additional H atom in a-TaC, single supercell, lowest-energy position, d(Ta) = 1.93, 2.00, 2.05 Å by r2SCAN (remark: a learned potential made the glass) -> frequency of the lowest of three localized H vibrations with the host held fixed 693 1/cm, rigid-host ν_vib(H) for the middle of the three modes 1153 1/cm, H vibrational frequency (frozen host, highest of three modes) 1504 1/cm
H incorporated interstitially just under the mixed Al–Ru termination of RuAl(110), 1.3 hydrogen atoms per nm², in the most stable of the sites lying 2.15 to 4.3 Å under the surface by rev-vdW-DF2 -> frequency ν of the softest of the three localized H modes with the host held fixed 1027 1/cm, middle of three vibrational eigenfrequencies with only the H atom free to move 1031 1/cm, H vibrational frequency (highest of three modes, frozen lattice) 1789 1/cm
saddle-point configuration for an inward H hop at the Al-terminated Al3Ti(110) surface, H areal density 1.4 nm⁻², path endpoints: lowest-energy subsurface sites ≤ 2.15 Å and 2.15–5 Å deep by rev-vdW-DF2 -> wavenumber ν̃ of the lower of two localised H modes across the path in a static lattice 1035 1/cm, frequency ν of the stiffer of the two H vibrations perpendicular to the diffusion path, host held fixed 1434 1/cm
transition state for H penetration into the Cu(100) surface, weakest-bound atom of a 15.4 atoms/nm² H adlayer (9 per supercell), between its preferred adsorption site and its preferred subsurface site in the top 2.15 Å, others still adsorbed by rev-vdW-DF2 (remark: rough, as the saddle is mainly a motion of other atoms; the saddle leads to a state with another adatom moved) -> wavenumber ν̃ of the lower of two localised H modes across the path in a static lattice 844 1/cm, frequency ν of the stiffer of the two H vibrations perpendicular to the diffusion path, host held fixed 1048 1/cm